{"compound": "germanium diselenide", "space_group": "I-42d, no. 122", "system": "+1.5% uniaxial strain along [001]", "method": "DFT-PBE", "volume per atom [A^3/atom]": 29.3}
{"compound": "Zn5S3SeTe", "space_group": "Imm2", "system": "-1% biaxial strain in the (001) plane", "method": "Stillinger-Weber (force field)", "volume per atom [A^3/atom]": 22.1}
{"compound": "HfZr3C4", "space_group": "Pm-3m, no. 221", "system": "-2% uniaxial strain along [111]", "method": "DFT-PBEsol", "volume per atom [A^3/atom]": 12.4}
{"compound": "MgZnO2", "space_group": "Pmn2_1, no. 31", "system": "-1% biaxial strain in the (001) plane", "method": "rigid-ion Morse (force field)", "volume per atom [A^3/atom]": 12.4}